Calculated properties

With RPBE, we obtain for a sheet of Ga2 In2 S1 Se3 (+1.5% equibiaxial in-plane strain) (remark: doubtful) an electron affinity of 3.9 eV.

Calculations on Cs3 O8 Ta1 [I-42m, No. 121] with DFT (LDA) yield a me* of 1.15 mₑ.